DFT results

When BaNd2NiO5 (space group Immm) is calculated with r²SCAN+rVV10, the shear modulus is 65 GPa and the Young's modulus is 168 GPa.

When tantalum(V) fluoride (space group I4/mmm) is calculated with r²SCAN+rVV10, the shear modulus is 18.3 GPa and the Young's modulus is 45.3 GPa.